Calculated properties

crystal, space group, system, method, VBM depth below vacuum [eV]
YAlTeO6, "P-31c, trigonal", (10-12) facet, r2SCAN, 6.61
KBeBAs2, "I-4m2, tetragonal", (112) facet, r2SCAN+rVV10, 3.56
BaY2ReIrH12, R3m, (11-20) surface, r2SCAN, 3.23
BaLa4Si3O13, "P21/m, monoclinic", (010) facet, r2SCAN, 5.13
PaTa2B3O12, "P-1, triclinic", (10-1) facet, r2SCAN, 7.27
AlVO2(OH)2, C2/m, (100) surface, r2SCAN+rVV10, 3.27
calcium zinc oxide (CaZn3O4), "Pmn21, orthorhombic", (100) facet, r2SCAN, 4.79
cristobalite-like boron orthophosphate, -, (100) facet, r2SCAN, 9.24